compound	space group	system	theory	remark	result
CCHCHCHC(ads) → CCHCHCC(ads) + H(ads) on IrAl(110)	-	-	non-spin-polarized r²SCAN+rVV10//rev-vdW-DF2 in VASP	the same calculation in rev-vdW-DF2 missed its lab check; these minima needn't be the lowest	Ea (forward, from the last local minimum before the TS) 0.856 eV; reverse reaction barrier, Eb,rev, from the minimum reached by downhill relaxation from the TS to the product side 0.674 eV
gaseous Ge(OH)(OtBu)⁻	-	doublet, anion of: (tert-butoxo)(hydroxo)germanium	ωB97X-D3(BJ)	-	shortest center-to-ligand Ge-O distance 1.881 angstrom; max. central atom-ligand distance d(Ge-O) 1.909 angstrom; ∠O–Ge–O 93 °
isolated slab with 12 metal-atom layers built from bulk antipolar Pbca Hf₀.₅Zr₀.₅O₂ in the (100) orientation	-	orientation given in the axes of a 10.0 × 5.2 × 5.1 Å cell, Hf planes alternating with Zr planes, both faces clean	r²SCAN+rVV10	not checked against measurements	surface stress along the 5.06 Å cell edge (tensile positive) -2.47 N/m; τ⊥ (surface stress normal to the 5.06 Å cell edge, tension positive) 0.58 N/m; magnitude of the surface shear stress along the 5.06 Å cell edge 0.10 N/m
the reaction Ta(CH3)2Cl2* → Ta(CH3)2Cl* + Cl* on Si-terminated TaSi2(10-12)	-	-	harmonic transition-state theory on optB88-vdW//rev-vdW-DF2	the same calculation in rev-vdW-DF2 missed its lab check on barriers; the surface itself rearranges	200 °C forward rate constant, log10(k/s⁻¹) 8.1; 300 °C forward rate constant, log10(k/s⁻¹) 8.9; 400 °C forward rate constant, log10(k/s⁻¹) 9.4; log10(k_rev/s⁻¹) at 300 °C, per site at unit coverages 3.1
gas-phase electron-impact dissociative ionization Zn(SiCl₃)Cl + e⁻ → SiCl₃⁺ + ZnCl + 2e⁻	-	-	r²SCAN-D4//ωB97X-D3(BJ)	not checked against measurements	Eth (thermochemical, 0 K) 10.86 eV
dipalladium silicide (Pd₂Si)	P6̄2m	vacancy-mediated Pd self-diffusion jump, diffusion step of 2.97 Å between crystallographically equivalent Pd sites, Wyckoff position 3f, displacement 0.26, -0.26, 0 in lattice coordinates	r²SCAN	not checked against measurements; the crystal distorts easily, so it may depend on the cell; may depend on the cell's size	migration barrier 2.40 eV
dissociative electron capture by Ti(SiCl₃)Cl₃ in the gas phase giving TiCl₃ + SiCl₃⁻	-	-	r²SCAN-D4//ωB97X-D3(BJ)	not checked against measurements	Eth (thermochemical, 0 K) -0.90 eV
Hf₀.₅Zr₀.₅O₂:Gd (12.5 cat%) in the monoclinic P21/c phase with compensating V_O on 3.12% of sites	-	zero stress, one Hf₁₄Zr₁₄Gd₄O₆₂ special quasirandom structure (SQS)	r²SCAN+rVV10	not checked against measurements	B_VRH 182 GPa; VRH shear modulus 88 GPa
bare (110) face of tungsten	-	reaction [C5H7O2]* + HfCl4 → Cl* + [C5H7O2]HfCl3* at a full inhibitor layer of acetylacetone (enol) (bound by Hacac → C5H7O2* + ½ H2; 2.7 per nm²), 1.48 nm² supercell, gas pressure 10 Pa	transition-state theory on optB88-vdW//r²SCAN+rVV10	not checked against measurements; a higher saddle may lie on the way; an unconfirmed saddle; the product can fall back, so it assumes a further step that takes 1 s; with estimated vibrations	log10(net TOF / s⁻¹) at 150 °C, without competing reactions -14.4; log10(net TOF / s⁻¹) at 250 °C, without competing reactions -14.4; log10(net TOF / s⁻¹) at 350 °C, without competing reactions -14.3
wz-Al₀.₆₇Sc₀.₃₃N with a cation-site La concentration of 8.33%	-	(0001) thin film, in-plane biaxial strain +3%, one Al₂₈Sc₁₆La₄N₄₈ quasirandom supercell, homogeneous ferroelectric switching along the path through the planar h-BN-like configuration	r²SCAN+rVV10	this method missed its lab check; real films switch at far lower fields	Ec,int from the path's maximum slope, forward direction 16.0 MV/cm; homogeneous-switching coercive field from the path's steepest slope, backward 16.7 MV/cm
organosilicate glass (SiCOH) with CH3/Si = 1/3 (Si₃₀C₁₀O₅₅H₃₀ model)	-	reaction Si-O + NH3 → Si-NH2 + H-O of one molecule with one Si-O bond, scission of a representative 1.61 Å bond, with 4 O around the attacked silicon and 2 Si subtending 132° at the leaving oxygen	rev-vdW-DF2 on r²SCAN+rVV10 geometries	not checked against measurements; the glass is a bond-switching model	pre-reactive complex energy relative to the separated reactants (free molecule and empty glass) -0.30 eV
Mo(110)/monoclinic HfO₂(010)/Mo(110) heterostructure with 5.6 added O atoms per nm² and La replacing one Hf atom	-	in the m-HfO₂ dielectric, 5.3 Å from the terminating plane of the electrode at interface 1, first shell of 7 O, density per area 9.4×10¹³ cm⁻²	r²SCAN	one site in one model; not checked against measurements	defect formation energy at the Fermi energy of the electrode relative to double-hcp lanthanum and hcp hafnium 1.12 eV
bare NiAl(110)	-	O atom (bonded to C, and to Al of the surface) of intact adsorbed CF3COOH, coverage 1.08 per nm²	PBEsol ΔSCF on r²SCAN+rVV10 geometries	not checked against measurements	O 1s binding energy shift relative to O bonded to C in gas-phase CF₃COOH (work function of the adsorbate-free surface added) -3.72 eV
the reaction Co(CO)2* → Co(CO)* + CO* on Al/Co-terminated CoAl(110)	-	-	r²SCAN+rVV10//rev-vdW-DF2	this method puts whole depositions too far uphill; the energy of spin polarization is rev-vdW-DF2's; the slab's lower magnetic state isn't used	ΔE of reaction with adsorbates at infinite separation 0.18 eV
freestanding HfO₂ membrane with (010) faces and 6 cation layers, derived from the monoclinic P21/c polymorph	-	each surface carrying 1 added H₂O per 26 Å²	one-shot HSE06 on r²SCAN+rVV10 orbitals and geometries	the same calculation in r2SCAN+rVV10 missed its lab check	surface energy γ (mean of both faces, relative to the crystal and free H2O at 0 K) 0.67 J m⁻²; reaction energy per H₂O taken up by the bare film (negative if exothermic) -1.255 eV
Ge(100)-p(2×2) + 6.3 F/nm², adsorbed on the bare buckled-dimer surface	-	1.28 nm^2 surface supercell	RPBE//r²SCAN+rVV10	r2SCAN+rVV10 missed its lab check on level shifts	surface-modification-induced change in vacuum level relative to the electrostatic potential at the slab center 2.18 eV